tetragonal copper manganese arsenide by r²SCAN -> r²SCAN-calculated μ_0M_s 0.00 T
B2FeMn4Si (#140) by r²SCAN -> r²SCAN-calculated μ_0M_s 1.60 T
Fe5B3 (I4/mcm) by r²SCAN -> r²SCAN-calculated μ_0M_s 1.86 T